Relaxed structures from a DFT study of S on C's site at the Si core of the 90° Shockley partial in SiC (F-43m)

They can include metastable forms and reference structures, such as a clean host or a free molecule. Learned potentials proposed many of the starting structures, and made any amorphous part.

The defect in the dipole's cell (C287SSi288), relaxed in r2SCAN:
576
Lattice="15.0888 -15.1411 0.0158 16.9147 15.1411 -0.0209 0 0 12.3218" pbc="T T T"
Si 13.833 -9.779 0.01
C 8.437 -7.899 0.014
C 13.82 -7.884 0.007
C 15.644 -5.363 0.004
C 20.925 -5.379 0.006
Si 22.698 -4.785 0.022
Si 12.105 -4.721 0.003
Si 17.432 -4.729 0.004
C 22.753 -2.901 0.024
C 27.843 -2.919 0.008
Si 2.861 -2.193 0.01
C 2.611 -0.306 0.029
C 14.317 -0.302 0.003
Si 0.803 0.323 0.003
Si 6.019 0.388 0.004
C 16.29 2.22 -0.002
C 27.266 2.153 0.006
Si 18.089 2.846 -0.005
Si 29.041 2.825 -0.007
Si 12.831 2.901 -0.002
C 18.157 4.737 0.001
C 23.546 4.675 0.03
C 12.867 4.765 0.005
Si 25.347 5.314 0.002
Si 14.633 5.379 0.003
Si 19.951 5.352 0.006
C 9.338 7.242 -0.003
C 14.635 7.256 0.006
C 19.964 7.253 0.003
Si 11.103 7.851 0.019
Si 16.399 7.887 0
Si 21.75 7.879 0.006
C 11.08 9.713 0.047
C 16.36 9.775 -0.003
C 21.724 9.787 -0.002
Si 12.825 10.353 0.006
Si 18.123 10.408 -0.006
C 18.024 12.298 -0.014
Si 14.467 12.906 -0.017
Si 10.921 0.492 0.13
Si 23.542 2.749 0.066
Si 24.522 -2.326 0.171
C 25.057 -0.502 0.606
Si 8.818 0.497 1.157
C 26.59 -0.497 1.317
S 9.426 -2.733 1.425
C 13.05 -12.938 1.547
Si 14.81 -12.295 1.55
C 14.735 -10.406 1.549
C 20.027 -10.362 1.53
Si 16.501 -9.768 1.547
C 11.131 -7.902 1.548
C 16.487 -7.882 1.546
C 21.773 -7.88 1.537
Si 23.544 -7.292 1.55
Si 18.258 -7.245 1.543
C 12.967 -5.354 1.55
C 18.29 -5.366 1.543
C 7.513 -5.342 1.548
Si 9.343 -4.982 1.528
Si 14.782 -4.726 1.545
Si 20.065 -4.749 1.546
C 20.151 -2.867 1.539
C 14.903 -2.838 1.548
Si 16.715 -2.2 1.54
Si 11.693 -2.039 1.543
C 22.175 -0.382 1.49
C 16.951 -0.312 1.525
Si 18.772 0.315 1.497
Si 30.169 0.31 1.511
C 3.256 2.232 1.532
C 13.668 2.245 1.542
C 18.967 2.202 1.529
C 8.447 2.309 1.46
Si 20.797 2.801 1.534
Si 4.975 2.913 1.515
Si 10.203 2.945 1.524
Si 15.445 2.865 1.541
C 15.503 4.747 1.542
C 20.844 4.705 1.544
C 26.241 4.658 1.54
C 10.219 4.793 1.537
Si 6.694 5.406 1.506
Si 11.991 5.381 1.544
Si 17.281 5.372 1.541
C 17.291 7.263 1.541
Si 13.747 7.872 1.547
Si 19.07 7.89 1.541
C 13.711 9.749 1.549
C 19.039 9.789 1.537
Si 15.459 10.394 1.537
Si 20.817 10.428 1.537
C 15.367 12.28 1.524
Si 17.103 12.93 1.524
C 16.884 14.821 1.518
Si 11.131 -9.818 1.552
Si 7.526 -7.281 1.559
Si 12.929 -7.262 1.55
C 23.54 -5.446 1.559
Si 25.289 -4.839 1.625
C 3.818 -2.812 1.556
Si 21.925 -2.271 1.553
Si 26.963 -2.332 1.555
Si 5.587 -2.133 1.564
C 5.334 -0.25 1.606
C 11.808 -0.228 1.599
Si 3.469 0.349 1.562
Si 13.56 0.37 1.565
Si 26.265 2.719 1.553
Si 22.646 5.311 1.57
C 11.987 7.243 1.556
C 22.653 7.233 1.552
C 25.262 -2.997 1.715
C 24.384 2.103 1.657
Si 23.921 0.229 1.869
C 9.094 -0.274 2.9
C 29.276 -0.338 3.011
Si 21.344 0.269 3.019
Si 27.399 0.261 2.964
Si 7.577 2.952 3.01
C 7.579 4.803 3.039
C 15.711 -12.926 3.089
Si 17.459 -12.282 3.092
C 12.048 -10.429 3.091
C 17.392 -10.4 3.086
Si 13.83 -9.784 3.088
Si 19.145 -9.755 3.08
C 8.437 -7.901 3.101
C 13.82 -7.889 3.088
C 19.128 -7.885 3.082
Si 10.241 -7.275 3.095
Si 15.604 -7.254 3.087
Si 20.892 -7.27 3.079
C 15.644 -5.365 3.086
C 20.901 -5.415 3.085
C 10.267 -5.339 3.095
Si 22.667 -4.845 3.092
Si 6.637 -4.66 3.101
Si 12.096 -4.716 3.093
Si 17.432 -4.729 3.082
C 22.676 -3.02 3.089
C 27.846 -2.905 3.103
C 12.211 -2.809 3.122
C 17.543 -2.844 3.083
C 6.617 -2.674 3.1
Si 2.857 -2.196 3.09
Si 14.088 -2.18 3.102
Si 19.331 -2.219 3.079
C 2.62 -0.305 3.086
C 14.328 -0.302 3.114
C 19.553 -0.332 3.057
Si 0.816 0.325 3.07
Si 16.129 0.329 3.089
Si 10.882 0.367 3.102
C 11.02 2.248 3.062
C 16.297 2.218 3.078
C 21.661 2.155 3.097
C 27.241 2.158 3.066
C 5.82 2.355 3.065
Si 18.095 2.844 3.074
Si 29.029 2.814 3.062
Si 12.801 2.864 3.079
C 12.85 4.741 3.083
C 18.162 4.738 3.079
C 23.543 4.673 3.13
Si 25.347 5.31 3.091
Si 9.343 5.401 3.073
Si 14.623 5.367 3.082
Si 19.957 5.355 3.083
C 14.629 7.247 3.085
C 9.337 7.252 3.081
C 19.974 7.263 3.081
Si 11.106 7.847 3.102
Si 16.396 7.883 3.081
Si 21.764 7.893 3.09
C 11.089 9.698 3.129
C 16.358 9.771 3.077
C 21.755 9.823 3.079
Si 12.824 10.357 3.095
Si 18.12 10.405 3.075
C 18.021 12.296 3.064
Si 14.461 12.915 3.056
Si 8.459 -2.024 3.233
Si 6.007 0.508 3.214
Si 23.531 2.75 3.186
Si 24.356 -2.349 3.267
C 23.847 -0.516 3.731
Si 8.101 0.535 4.26
C 22.309 -0.502 4.405
C 26.733 -0.383 4.549
C 8.44 2.333 4.549
C 13.036 -12.941 4.623
Si 14.804 -12.3 4.628
C 14.731 -10.409 4.629
C 20.027 -10.361 4.628
Si 11.148 -9.795 4.635
Si 16.499 -9.771 4.627
C 11.14 -7.888 4.634
C 16.485 -7.886 4.626
C 21.775 -7.879 4.619
Si 12.935 -7.252 4.628
Si 18.255 -7.25 4.623
Si 23.545 -7.282 4.637
Si 7.538 -7.248 4.642
C 12.97 -5.355 4.626
C 18.285 -5.373 4.624
C 23.542 -5.429 4.644
C 7.545 -5.308 4.634
Si 20.058 -4.763 4.623
Si 9.359 -4.676 4.635
Si 14.778 -4.731 4.628
C 20.138 -2.891 4.622
C 3.795 -2.834 4.626
C 14.904 -2.84 4.636
Si 21.908 -2.328 4.612
Si 26.957 -2.275 4.632
Si 16.716 -2.197 4.626
Si 5.547 -2.142 4.645
C 16.954 -0.314 4.625
Si 3.411 0.339 4.645
Si 13.459 0.349 4.646
Si 18.752 0.318 4.605
Si 30.149 0.307 4.57
C 3.251 2.231 4.62
C 13.645 2.227 4.62
C 18.955 2.208 4.618
Si 15.433 2.85 4.617
Si 20.778 2.819 4.622
Si 26.337 2.8 4.639
Si 4.974 2.915 4.618
Si 10.201 2.91 4.601
C 15.496 4.738 4.621
C 20.841 4.72 4.628
C 26.278 4.703 4.625
C 10.216 4.772 4.609
Si 6.696 5.404 4.592
Si 11.986 5.373 4.626
Si 17.278 5.366 4.62
C 11.986 7.237 4.638
C 17.289 7.257 4.621
C 22.661 7.255 4.632
Si 13.747 7.867 4.627
Si 19.068 7.884 4.621
C 13.714 9.741 4.628
C 19.032 9.78 4.615
Si 15.459 10.395 4.616
Si 20.807 10.415 4.618
C 15.366 12.285 4.602
Si 17.104 12.931 4.602
C 16.885 14.823 4.583
Si 25.299 -4.827 4.684
C 25.277 -2.977 4.74
C 9.403 -2.743 4.65
Si 11.309 -2.145 4.663
C 5.159 -0.28 4.679
C 11.588 -0.265 4.692
C 24.556 2.137 4.743
Si 22.647 5.335 4.65
Si 24.987 0.256 4.955
C 7.821 -0.277 5.967
Si 21.517 0.26 6.049
Si 8.313 -2.133 6.125
C 19.642 -0.336 6.104
C 29.359 -0.342 6.126
Si 27.565 0.26 6.082
C 21.693 2.158 6.139
C 5.872 2.26 6.142
Si 7.586 2.943 6.103
C 7.577 4.795 6.127
Si 9.344 5.391 6.148
C 18.023 12.298 6.146
Si 14.466 12.906 6.143
C 15.705 -12.926 6.169
Si 17.452 -12.281 6.17
C 12.053 -10.421 6.174
C 17.391 -10.396 6.167
Si 13.833 -9.778 6.172
Si 19.143 -9.737 6.16
C 8.441 -7.886 6.18
C 13.82 -7.883 6.17
C 19.134 -7.866 6.162
Si 15.605 -7.252 6.167
Si 20.903 -7.251 6.16
Si 10.237 -7.248 6.172
C 15.644 -5.363 6.168
C 20.925 -5.379 6.166
C 10.269 -5.332 6.155
Si 22.698 -4.785 6.183
Si 6.593 -4.7 6.177
Si 12.09 -4.713 6.163
Si 17.432 -4.73 6.166
C 22.754 -2.901 6.185
C 27.843 -2.919 6.168
C 6.519 -2.803 6.168
C 12.199 -2.822 6.164
C 17.545 -2.843 6.165
Si 2.861 -2.195 6.173
Si 14.043 -2.193 6.169
Si 19.342 -2.217 6.154
C 2.609 -0.307 6.19
C 14.302 -0.311 6.165
Si 0.803 0.323 6.163
Si 16.104 0.328 6.152
Si 6.044 0.368 6.177
C 16.284 2.216 6.159
C 27.266 2.154 6.168
C 11.075 2.345 6.154
Si 18.085 2.845 6.156
Si 23.543 2.753 6.228
Si 29.041 2.826 6.156
Si 12.831 2.9 6.16
C 18.156 4.736 6.162
C 23.549 4.68 6.191
C 12.868 4.765 6.166
Si 25.349 5.326 6.166
Si 14.632 5.378 6.164
Si 19.951 5.354 6.167
C 9.338 7.243 6.158
C 14.635 7.256 6.167
C 19.966 7.254 6.164
Si 11.103 7.852 6.18
Si 16.399 7.887 6.161
Si 21.753 7.884 6.169
C 11.08 9.714 6.208
C 16.36 9.774 6.157
C 21.727 9.789 6.159
Si 12.825 10.353 6.166
Si 18.122 10.408 6.155
Si 24.522 -2.325 6.332
Si 10.921 0.499 6.299
C 25.058 -0.502 6.768
Si 8.822 0.513 7.322
C 26.591 -0.497 7.478
C 9.411 -2.739 7.61
C 8.449 2.324 7.625
C 13.05 -12.938 7.708
Si 14.81 -12.294 7.71
C 14.736 -10.406 7.71
C 20.027 -10.362 7.689
Si 11.13 -9.807 7.714
Si 16.502 -9.768 7.708
C 11.129 -7.889 7.71
C 16.488 -7.883 7.706
C 21.773 -7.878 7.697
Si 12.927 -7.253 7.711
Si 23.544 -7.291 7.711
Si 7.543 -7.235 7.721
Si 18.258 -7.246 7.704
C 18.291 -5.367 7.704
C 23.54 -5.445 7.72
C 7.546 -5.3 7.709
C 12.962 -5.35 7.711
Si 20.066 -4.75 7.706
Si 9.363 -4.673 7.674
Si 14.772 -4.726 7.707
C 20.154 -2.867 7.7
C 3.815 -2.812 7.716
C 14.884 -2.837 7.71
Si 21.926 -2.271 7.714
Si 26.963 -2.332 7.716
Si 16.702 -2.201 7.702
Si 5.596 -2.144 7.725
Si 11.348 -2.142 7.688
C 22.176 -0.382 7.651
C 16.944 -0.314 7.687
Si 3.47 0.347 7.721
Si 13.512 0.332 7.721
Si 18.768 0.314 7.658
Si 30.169 0.31 7.671
C 3.256 2.232 7.692
C 13.653 2.223 7.702
C 18.966 2.202 7.69
Si 26.266 2.724 7.714
Si 20.797 2.805 7.695
Si 4.976 2.912 7.673
Si 10.205 2.95 7.685
Si 15.433 2.853 7.702
C 15.498 4.739 7.703
C 20.848 4.71 7.704
C 26.243 4.664 7.701
C 10.22 4.797 7.698
Si 22.653 5.325 7.73
Si 6.693 5.409 7.666
Si 11.992 5.382 7.705
Si 17.278 5.368 7.702
C 11.988 7.244 7.717
C 17.29 7.26 7.702
C 22.666 7.251 7.712
Si 13.747 7.872 7.708
Si 19.069 7.889 7.702
C 13.711 9.748 7.71
C 19.037 9.787 7.697
Si 15.459 10.394 7.698
Si 20.815 10.429 7.697
C 15.365 12.279 7.684
Si 17.1 12.93 7.683
C 16.882 14.821 7.677
Si 25.29 -4.839 7.786
C 5.327 -0.255 7.768
C 11.764 -0.293 7.751
C 24.385 2.106 7.818
C 25.263 -2.997 7.876
Si 23.922 0.231 8.031
C 9.099 -0.272 9.05
Si 27.399 0.261 9.124
C 15.711 -12.926 9.249
C 12.05 -10.427 9.249
C 17.392 -10.399 9.246
Si 13.831 -9.782 9.248
Si 19.145 -9.754 9.24
C 13.821 -7.887 9.247
C 19.128 -7.884 9.243
Si 15.605 -7.253 9.247
Si 20.892 -7.27 9.24
Si 10.235 -7.237 9.244
C 15.644 -5.364 9.245
C 20.902 -5.414 9.246
C 10.255 -5.304 9.237
Si 17.432 -4.73 9.242
Si 6.644 -4.643 9.249
C 17.543 -2.846 9.238
C 6.634 -2.669 9.248
Si 2.848 -2.196 9.243
Si 14.036 -2.185 9.248
Si 19.33 -2.22 9.237
Si 8.598 -2.097 9.155
C 2.614 -0.305 9.243
C 19.553 -0.333 9.216
C 29.276 -0.338 9.172
Si 0.813 0.325 9.229
Si 16.116 0.325 9.246
Si 21.344 0.269 9.179
Si 10.88 0.357 9.25
C 11.02 2.243 9.221
C 16.292 2.214 9.239
C 27.242 2.159 9.226
C 5.817 2.361 9.225
Si 18.092 2.842 9.234
Si 29.03 2.815 9.221
Si 12.798 2.858 9.237
Si 7.574 2.962 9.168
C 12.849 4.738 9.244
C 18.161 4.737 9.24
C 7.577 4.81 9.2
Si 25.35 5.322 9.249
Si 9.343 5.403 9.233
Si 14.622 5.364 9.243
Si 19.957 5.357 9.244
C 14.628 7.245 9.246
C 9.337 7.254 9.243
C 19.975 7.264 9.242
Si 16.395 7.882 9.242
Si 21.767 7.9 9.248
C 16.356 9.77 9.238
C 21.757 9.828 9.238
Si 18.118 10.405 9.234
C 18.015 12.295 9.223
Si 14.461 12.915 9.217
Si 17.458 -12.281 9.25
C 8.44 -7.887 9.258
Si 22.668 -4.844 9.253
Si 12.079 -4.703 9.253
C 22.677 -3.02 9.25
C 27.846 -2.905 9.264
C 12.164 -2.803 9.261
C 14.31 -0.307 9.271
C 21.662 2.157 9.257
Si 23.532 2.755 9.347
C 23.546 4.679 9.29
Si 11.106 7.847 9.263
C 11.089 9.699 9.29
Si 12.824 10.357 9.256
Si 24.357 -2.349 9.428
Si 6.002 0.512 9.362
C 23.847 -0.516 9.892
Si 8.098 0.543 10.373
C 22.309 -0.502 10.565
C 26.733 -0.383 10.709
Si 30.148 0.307 10.731
C 8.438 2.336 10.702
C 16.885 14.824 10.744
C 13.036 -12.941 10.783
Si 14.803 -12.299 10.788
C 14.731 -10.409 10.789
C 20.025 -10.357 10.789
Si 11.148 -9.794 10.788
Si 16.5 -9.771 10.787
C 11.14 -7.886 10.779
C 16.486 -7.886 10.787
C 21.775 -7.877 10.782
Si 12.935 -7.25 10.785
Si 18.255 -7.25 10.783
Si 23.545 -7.282 10.798
Si 7.537 -7.248 10.797
C 12.97 -5.352 10.784
C 18.285 -5.373 10.784
C 23.542 -5.429 10.806
C 7.543 -5.307 10.794
Si 20.059 -4.763 10.783
Si 25.299 -4.827 10.845
Si 9.354 -4.673 10.777
Si 14.778 -4.729 10.785
C 20.139 -2.891 10.781
C 3.782 -2.835 10.778
C 14.903 -2.839 10.775
C 9.388 -2.73 10.764
Si 21.908 -2.328 10.772
Si 26.957 -2.275 10.793
Si 16.715 -2.197 10.776
Si 5.525 -2.139 10.759
Si 11.308 -2.139 10.812
C 5.15 -0.276 10.83
C 16.953 -0.314 10.78
Si 3.404 0.342 10.8
Si 18.751 0.318 10.764
Si 13.461 0.351 10.803
C 3.248 2.233 10.78
C 13.644 2.228 10.782
C 18.955 2.208 10.778
Si 20.778 2.819 10.782
Si 26.337 2.8 10.798
Si 4.97 2.921 10.775
Si 10.2 2.907 10.757
Si 15.433 2.85 10.778
C 15.496 4.738 10.782
C 20.841 4.72 10.789
C 26.278 4.703 10.782
C 10.216 4.77 10.769
Si 22.647 5.335 10.811
Si 6.695 5.406 10.753
Si 11.986 5.372 10.786
Si 17.277 5.366 10.781
C 11.986 7.236 10.799
C 17.288 7.257 10.781
C 22.661 7.255 10.793
Si 13.747 7.867 10.788
Si 19.067 7.884 10.781
C 13.714 9.741 10.789
C 19.031 9.779 10.775
Si 15.459 10.395 10.777
Si 20.804 10.415 10.773
C 15.365 12.285 10.763
Si 17.103 12.931 10.762
C 25.277 -2.976 10.901
C 11.592 -0.263 10.853
C 24.556 2.138 10.903
Si 24.988 0.256 11.116
Si 8.142 -2.044 12.007
C 7.794 -0.234 12.092
Si 21.516 0.259 12.21
Si 27.565 0.26 12.243
C 15.705 -12.926 12.331
Si 17.451 -12.28 12.331
C 12.052 -10.421 12.331
C 17.391 -10.395 12.329
Si 19.143 -9.737 12.322
C 19.133 -7.866 12.324
Si 10.242 -7.283 12.32
Si 15.605 -7.252 12.326
Si 20.903 -7.25 12.322
C 10.276 -5.358 12.3
Si 6.585 -4.713 12.322
C 6.479 -2.807 12.304
C 12.238 -2.822 12.308
C 17.545 -2.841 12.32
Si 14.09 -2.187 12.315
Si 19.342 -2.216 12.312
C 19.643 -0.336 12.263
C 29.359 -0.341 12.287
Si 16.116 0.333 12.31
C 21.692 2.156 12.299
C 5.865 2.269 12.3
C 11.072 2.339 12.314
Si 7.585 2.939 12.259
C 7.577 4.791 12.288
Si 9.344 5.389 12.308
